mBEEF predicts that MgSc2SnO6 (space group P-3m1) has a CBM effective mass of 0.63 m0.